Computed values

formula; space group; case; theory; remark; result
Sr5Ga6O14; #14; O interstitial, in the growth regime where the defect forms most readily; r2SCAN with HSE06 band edges; -; "defect formation energy at the valence band maximum (q = +2) 1.22 eV; defect formation energy at the valence band maximum (q = +1) 1.08 eV; defect formation energy at the valence band maximum (q = 0) 2.02 eV; defect formation energy at the valence band maximum (q = -1) 4.93 eV; defect formation energy at the valence band maximum (q = -2) 7.33 eV"
HfMn2(10-10) surface; #194; Mn-terminated, with 2 Hf beneath; r²SCAN; -; perpendicular relaxation of the outermost manganese atoms away from the slab's central plane 0.12 Å
ordered GaSb0.5P0.5; #122; P interstitial, in the growth regime where the defect forms most readily; r2SCAN with HSE06 band edges; -; defect formation energy E^f for a mid-gap Fermi level 3.05 eV
Sr2Cu2ZrS5(31-1) surface; #12; Cu-terminated, with SrS beneath, from the bulk band edges; r²SCAN; -; electron affinity 3.66 eV
Ta1.25V3.75Ge3; #140; random substitutional alloy; r²SCAN; -; "average sphere-integrated spin moment magnitude per Ta atom 0.09 μ_B; average sphere-integrated spin moment magnitude per V atom 0.83 μ_B"
alpha-CaF2; -; La–vacancy complex (La_{Ca}–V_{F}); HSE06; "La_Ca–v_F(+2) is lower with its parts further apart; shallow levels aren't counted"; highest stable charge state q_max 2 e
ordered In0.875Al0.125As; #216; antisite As on the Al sublattice; r2SCAN+rVV10 with HSE06 band edges; further charges may be stable; "(2+/+) charge transition level above the VBM 0.07 eV; (2+/+) charge transition level below the CBM 0.62 eV; (+/0) charge transition level above the VBM 0.39 eV; donor ionization energy (+/0) 0.30 eV"
Lu5GaS9; P-1; Ga on Lu's site, site 2i at 0.04 0.19 0.46; r2SCAN with HSE06 band edges; further charges may be stable; "(2+/0) charge transition level above the VBM 0.77 eV; (2+/0) charge transition level below the CBM 1.99 eV; acceptor ionization energy (0/-) 2.56 eV; (0/-) charge transition level below the CBM 0.19 eV; (-/2-) charge transition level above the VBM 2.73 eV; (-/2-) charge transition level below the CBM 0.02 eV"
NiC2O4; P21/c; (010) surface, ending in 2 O over C, from the bulk band edges; r2SCAN+U; -; ionization energy 8.46 eV
SrAg2Si2(101) surface; #139; terminated by a half-occupied layer of Sr, with Ag beneath; r²SCAN; -; isotropic part of the surface stress tensor (positive for tension) 0.5 N/m
SiAsSe3(0001) surface; #148; terminated by 3 Se, with Si beneath, from the bulk band edges; HSE06; -; electron affinity 3.74 eV
AlTaO4; #109; H interstitial defect, in the growth regime where the defect forms most readily; r2SCAN with HSE06 band edges; -; "defect formation energy at the valence band maximum (q = +1) -1.78 eV; defect formation energy at the valence band maximum (q = 0) 1.87 eV; defect formation energy at the valence band maximum (q = -1) 6.13 eV"
K3NbSe4; #62; F atom occupying a Se lattice site, Wyckoff 8d, x = 0.17, y = 0.57, z = 0.95, optimal growth conditions for forming this defect; r2SCAN+rVV10 with HSE06 band edges; further charges may be stable; "defect formation energy at the valence band maximum (q = +1) -0.49 eV; defect formation energy at the valence band maximum (q = 0) 1.12 eV"
InGeAsS; P3m1; -; r2SCAN+rVV10; -; "energy cost of exfoliation per unit area (ΔE_exf) 16.1 meV/Å^2; E_exf per atom 51 meV/atom; interlayer binding energy for an energetically more favourable stacking 16.6 meV/Å^2; electrostatic potential step across the monolayer 0.17 eV; layer thickness d (between outermost atomic centres) 4.94 Å"
Sr2ZnSbN(001) surface; #11; Sr-terminated, with Sb beneath, from the bulk band edges; r2SCAN+rVV10; -; electron affinity 1.89 eV
BaSi6ON8; #44; Ba vacancy; DD-RSH-CAM; -; "(-/2-) charge transition level above the VBM 2.13 eV; (-/2-) charge transition level below the CBM 4.59 eV"
GaN; -; Fe migration by the interstitial mechanism, wurtzite, charge +1, unpaired electrons: 3; RPA+ on r2SCAN's orbitals; this method missed its lab check; migration energy barrier Em within the (0 0 1) plane 0.86 eV
CrIr3(111) surface; #221; CrIr3-terminated, with CrIr3 beneath; r²SCAN; -; "perpendicular relaxation of the outermost iridium atoms away from the slab's central plane -0.06 Å; perpendicular relaxation of the outermost chromium atoms away from the slab's central plane -0.02 Å"
MnNbF6(110) surface; #2; F-terminated, with 2 F beneath, from the bulk band edges; HSE06; -; ionization energy 6.22 eV
CaZn(CO3)2; #148; Al atom occupying a Zn lattice site; r2SCAN with HSE06 band edges; further charges may be stable; "number of unpaired electrons (q = +1) 0.00; number of unpaired electrons (q = 0) 1"
AuPO4(110) surface; #15; terminated by a half-occupied layer of Au, with 2 O beneath; r²SCAN; -; surface formation energy 1.11 J/m^2
w-AlN; -; Be–Hf complex (Be_{Al}–Hf_{Al}); r²SCAN; -; "binding energy for Be_{Al}^{×} + Hf_{Al}^{•} ⇌ (Be_{Al}–Hf_{Al})^{•} (> 0 is attractive) 0.18 eV; binding energy for Be_{Al}′ + Hf_{Al}^{•} ⇌ (Be_{Al}–Hf_{Al})^{×} (> 0 is attractive) 0.74 eV; binding energy for Be_{Al}′ + Hf_{Al}^{×} ⇌ (Be_{Al}–Hf_{Al})′ (> 0 is attractive) 0.29 eV"
Ge3As2Se6(0001) surface; #166; Se-terminated, with As beneath; r2SCAN+rVV10; -; "work of cleavage 20.6 meV/Å^2; isotropic part of the surface stress tensor (positive for tension) 0.1 N/m"
ordered Mg0.5Zn0.5Se; #122; H interstitial defect, in the growth regime where the defect forms most readily; r2SCAN+rVV10 with HSE06 band edges; -; "defect formation energy at the valence band maximum (q = +1) 0.45 eV; defect formation energy at the valence band maximum (q = -1) 3.93 eV"